Task: estimate the HSE12s result for a (0001)-oriented slab of Co1 Rh2 (t_film ≈ 13 Å, surface ∥ parent {111}_cubic, outermost Rh → Ag) (remark: doubtful).
Answer: WF 4.71 eV

Q: What does PBEsol give for Ta2RuN3 [P-62m]?
A: The DOS within ~0.2 eV of EF is 0.467 states/eV per atom, the Hill shear modulus is 97.80 GPa, the Young's modulus (Voigt–Reuss–Hill average) is 267.4 GPa, the c11 is 444.6 GPa, the c12 is 335.4 GPa and the c13 is 178.6 GPa.

Q: What does r2SCAN give for Al4 Ga1 Y5 [P4/mmm]?
A: The cell volume per atom is 23.2 Å3/atom.

Q: What does BEEF-vdW give for La_Sr in Ba5 Ca4 Sr4 [P-1] (substituted fraction x = 1/8)?
A: The DOS within ~0.4 eV of EF is 1.557 states/eV per atom.

Q: What does HSE06 give for Mg_Ca (site 3 of 3) in Ca3 Cu4 Sr1 [P3m1] (substituted fraction x = 1/12)?
A: The DOS within ~0.4 eV of EF is 0.515 states/eV per atom.

Q: What does optB88-vdW give for the (001) facet of Al1 Ba2 Li1 S4 [P21/m] (thickness t = 15.6 Å)?
A: The computed electronic band gap is 2.53 eV.

Task: estimate the r2SCAN result for the (001) facet of Bi1 Pt1 Sb1 [P213] (thickness t = 13.2 Å).
Answer: computed electronic band gap 0.00 eV

Q: What does vdW-DF2 give for neutral Al_Co (site 1 of 3) in Al2 Co5 Ir1 [Amm2] (pure-element reservoirs, 32-atom supercell) (remark: doubtful: it includes the strain energy of another functional's geometry)?
A: The formation energy E_f is -0.36 eV.

Q: What does PBEsol give for Al1 In1 Mg6 [P4/mmm]?
A: The DOS within ~0.4 eV of EF is 0.415 states/eV per atom.

Q: What does PET-OMat-S (machine-learned potential) give for Nb2Ru3Al [P4/mmm]?
A: The cell volume per atom is 15.3 Å3/atom.

Q: What does HSE06 give for a neutral Zn vacancy (site 1 of 2) in Zr4Zn3Al [P4/mmm] (32-atom cell)?
A: The DOS within ~0.4 eV of EF is 0.578 states/eV per atom.

Task: estimate the HSE06 result for Re_In in In2 Pt1 [Fm-3m] (substituted fraction x = 1/16).
Answer: DOS within ~0.4 eV of EF 0.405 states/eV per atom

Q: What does PBEsol give for As4 Ca2 In2 Sr1 [C2/m]?
A: The mixing energy relative to Sr3In2As4 and Ca3In2As4 in the C2/m structure is 5.321 meV/atom.

Q: What does PBEsol give for Cd3 Mg1 S1 Te4 Zn1 [Cc] (remark: doubtful: it relaxed to a cell whose proportions differ from the given one's by over 8%)?
A: The E_form is -0.52 eV/atom.

Q: What does r²SCAN+rVV10 give for Fe_Al in ScAlO3 perovskite (substituted fraction x = 1/8)?
A: The computed maximum bandgap in the neighbourhood of the Fermi energy is 1.829 eV and the computed energy gap between occupied and unoccupied states is 1.829 eV.

Q: What does HSE06 give for the (010) facet of Ba2 Ga1 Mg2 [C2/c] (thickness t = 11.1 Å)?
A: The WF is 2.95 eV.

Task: estimate the PBEsol result for neutral Ag_Ba in Ag1 Au1 Ba2 Sb2 [P-6m2] (pure-element reservoirs, 24-atom supercell).
Answer: formation energy E_f 3.79 eV

Q: What does optB88-vdW give for C7NH3Se [P1] (remark: doubtful: it includes the strain energy of another functional's geometry)?
A: The E_form is 0.08 eV/atom.

In the lab, Al0.5In0.5N (alloy, wurtzite, P63mc) shows an optical gap of 2.56 eV (film, sputtered on sapphire, degenerate n-type 10^20-10^21 cm-3, Burstein-Moss shifted).
Q: What does LDA give for neutral Va_In (site 2 of 3) in Al1 In1 N2 [Cm] (calculated in a cell of 32 atoms) (remark: doubtful)?
A: The computed maximum bandgap in the neighbourhood of the Fermi energy is 0.287 eV.

Task: estimate the optB88-vdW result for Al4 Ca3 Pd4 [I-42m].
Answer: DOS within ~0.4 eV of EF 0.477 states/eV per atom

Q: What does mBEEF give for Al substituting for Sn (site 2 of 2) in ZrNbSn2S8 [Pm] (1 in 8)?
A: The DOS within ~0.4 eV of EF is 0.190 states/eV per atom.

Task: estimate the PBEsol result for Cu2 Gd1 Ge2 [I4/mmm].
Answer: cell volume per atom 16.5 Å3/atom

Q: What does optB88-vdW give for neutral Va_W (next to 4 Ta and 4 W) in Mo1 Ta1 W2 [Pmmm] (calculated in a cell of 32 atoms)?
A: The DOS within ~0.4 eV of EF is 0.583 states/eV per atom.

Task: estimate the r²SCAN+rVV10 result for the (10-10) facet of Ba1 Co1 O8 V2 [P-3] (thickness t = 13.4 Å).
Answer: computed electronic band gap 0.62 eV